First-principles data

- hexagonal InTaS2 (space group P63/mmc): r2SCAN+rVV10 position of the reflectivity dip 600 nm, reflectance at the local minimum of the reflection spectrum 32 %
- Ag3OsBr2F6 (space group C2/m): r2SCAN calculated direct band gap 1.11 eV, calculated energy gap including spin-orbit interaction 0.86 eV
- monoclinic Na2Mn2CrO6 (space group C2): r2SCAN+U magnetization M 0.2 μ_B/atom
- triclinic C5H4BaN2O5 (space group P-1): r2SCAN+rVV10 electron occupation of the 5p subshell per barium atom 6.0, DOS-weighted average of E − E_VBM over occupied Ba 5p states -10.09 eV, electron occupation of the 2p subshell per carbon atom 2.4, DOS-weighted average of E − E_VBM over occupied C 2p states -4.92 eV, electron occupation of the 2p subshell per oxygen atom 4.8, DOS-weighted average of E − E_VBM over occupied O 2p states -2.79 eV
- monoclinic Sr2PdCu2 (space group C2/c): r2SCAN formation energy -0.2 eV atom⁻¹
- orthorhombic PtAuIn (space group Pmc21): r2SCAN calculated energy gap including spin-orbit interaction 0.00 eV
- rhombohedral YAg6F12 (space group R-3): r2SCAN logarithmic volume derivative of the magnetic moment 0.25, K 58.2 GPa
- Rb2GdTbTe4 (space group P-3m1): r2SCAN+rVV10 (remark: 4f levels left out) calculated band gap Eg 1.6 eV